DFT results

SevenNet-l3i5 (machine-learned potential) predicts that Cu$_2$PS$_4$ [#121] (+2.4% biaxial (001) strain at constant perpendicular cell length) has a total energy per atom referenced to zero strain of 5.582 meV/atom and an average in-plane normal stress (+ tensile, − compressive) of 1.844 GPa.